Calculated properties

## Cu3WMo3YO12 [R-3]
MACE-MPA-0 (machine-learned potential) results
transverse wave speed c_T in a polycrystalline solid: 3.053 km/s
elastic Debye temperature θ_D: 452.2 K

## Sn4AuNi2 [R-3m]
PET-OMat-S (machine-learned potential) results
cell volume per atom: 20.3 Å3/atom

## Rh5TiSc2B2 [P4/mbm], P_B, substitution level 1/8
HSE results
remark: doubtful: it includes the strain energy of another functional's geometry
substitution energy E_sub: -0.24 eV

## MgCa5S6 [C2/m]
SevenNet-l3i5 (machine-learned potential) results
ΔE_f: -2.01 eV per atom

## In2Al2BAs5 [R3m], (11-20) surface, 8.0 Å film
r²SCAN results
ionisation energy: 5.23 eV

## In2Au3Pd (001) surface [C2/m], 8.9 Å thick layer
HSE results
remark: doubtful: it includes the strain energy of another functional's geometry
surface energy: 0.75 J/m²

## Ni7Ti4Ge6 [Im-3m], Mn_Ni (6-fold site), substitution level 1/14
HSE results
electronic DOS in a window of about ±0.4 eV centered on the Fermi energy: 0.556 states/eV per atom

## LiAlS2 [I-42d]
revTPSS results
electron effective mass m*: 0.42 mₑ

## Cu5Rh, thin (010)-oriented layer, ~7 Å thick, outermost Cu replaced by Ag
HSE results
workfunction: 4.43 eV

## rocksalt TiC [Fm-3m], Re_Ti, x_Re = 12.5%
r²SCAN results
lattice constant a: 4.315 angstrom
average bond length at the dopant site (6 nearest neighbors): 2.143 angstrom
volumetric strain based on volume per atom: -0.903 %

## CaRuSn [P4/nmm], (100) surface, 11.3 Å film
TASK results
theoretical band-gap energy: 0.00 eV

## AuPtCa4, thin (001)-oriented layer, slab thickness of about 11 Å, indexed in the ordered cell, Ca atoms nearest the surface replaced with Eu
HSE results
electronic DOS in a window of about ±0.2 eV centered on the Fermi energy: 0.512 states/eV per atom
spin polarization around the Fermi energy: 6.24 %
max. atomic spin moment m_s: 6.976 μB

## RbCsBr2F2 [I4mm]
MS1 results
hole eff. mass (directional harmonic avg.): 2.849 mₑ

## SrTaIr [P4/nmm], (100) surface, 4.5 Å film
GGA-PBEsol results
surface energy: 1.38 J/m²

## Ga3PdMg2 [P6_3/mmc]
r²SCAN results
cell volume per atom: 16.8 Å3/atom

## Rb4OBr2 [I4/mmm]
vdW-DF-C09 results
remark: doubtful: it includes the strain energy of another functional's geometry
ΔE_f: -1.76 eV per atom